DFT results

Crystal; Symmetry; Theory; Remark; Energy of mixing from NbWO5 and VWO5 in the C2/c structure [meV/atom]
NbVW2O10; C2, no. 5; HSE06; doubtful: it includes the strain energy of another functional's geometry; -54.90